DFT results

Q: What does r²SCAN give for Ti4CoIr (P4/mmm)?
A: The elastic stiffness constant C11 is 300 GPa, the elastic stiffness constant C12 is 88.8 GPa, the elastic stiffness constant C13 is 116 GPa, the elastic stiffness constant C33 is 239 GPa, the elastic stiffness constant C44 is 102 GPa and the elastic stiffness constant C66 is 87.3 GPa.

Task: estimate the r²SCAN result for CaAuZn4 (Cmcm).
Answer: ρλ product along the least favorable axis 12.6 ×10⁻¹⁶ Ω m²

Q: What does r²SCAN give for ScHf2Zr8 (P-1)?
A: The shortest Sc–Hf distance is 2.93 Å, the shortest Hf–Zr distance is 2.99 Å and the NN Zr–Zr separation is 3.01 Å.

Task: estimate the r²SCAN result for Sc6PtBi2 (P-62m).
Answer: slope of ln(magnetic moment) vs. ln(volume) 0.45 and bulk modulus −V(∂P/∂V) 75.2 GPa

Q: What does r²SCAN give for Tl4MnIn3S8 (R-3m)?
A: The magnetic moment on the manganese atom is 4.03 μ_B.

Task: estimate the r2SCAN+rVV10 shifted to the HSE06 gap result for C39H31NO4S (P1).
Answer: threshold energy for direct absorption of 1 per micrometer 3.28 eV, calculated E_onset − Eg 0.01 eV, threshold energy for direct absorption of 10 per micrometer 3.28 eV, optical absorption coefficient for vertical transitions at a wavelength of 589 nm 0.00 per μm and photovoltaic efficiency limit of a 0.5 μm film from direct optical transitions 1.4 %

Task: estimate the r2SCAN+U shifted to the HSE06 gap result for Mo4O4(PO4)5 (Cc).
Answer: long-wavelength index of refraction 1.98, high-frequency dielectric constant ε∞ 3.92, refractive index at 589 nm 2.07, optical birefringence (λ → ∞) 0.056, 589 nm birefringence 0.132 and threshold energy for direct absorption of 1 per micrometer 1.44 eV

Q: What does r²SCAN give for Sc2InAl2 (Cmmm)?
A: The ρλ product along the least favorable axis is 19.9 ×10⁻¹⁶ Ω m².

Q: What does r²SCAN give for Mg2GaNbN4 (Pmn21)?
A: The mean Bader charge on magnesium atoms is 1.70 e, the mean Bader charge on gallium atoms is 1.64 e, the mean Bader charge on niobium atoms is 2.36 e and the mean Bader charge on nitrogen atoms is -1.85 e.

Task: estimate the r2SCAN+rVV10 result for CoTaS4 (Pmn21).
Answer: shear modulus μ 25.5 GPa, Young's modulus of elasticity 64.3 GPa, Poisson's ratio 0.26, volumetric mass density 5.54 g/cm3, bulk modulus −V(∂P/∂V) 32.9 GPa and universal elastic anisotropy (AU) 7.9

Q: What does r²SCAN give for Pt6AuAl (P4/mmm)?
A: The average volume per atom is 15.3 Å^3/atom.

Q: What does r²SCAN give for MgZrIr2 (P4/mmm)?
A: The EFG tensor eigenvalue Vzz for Mg is 0.05 ×10²¹ V/m², the magnesium electric field gradient (EFG) asymmetry parameter is 0.00, the unsigned quadrupole coupling constant (QCC) of Mg is 0.264 MHz, the highest Mg NQR frequency is 0.079 MHz, the EFG tensor eigenvalue Vzz for Zr is -2.48 ×10²¹ V/m² and the zirconium electric field gradient (EFG) asymmetry parameter is 0.00.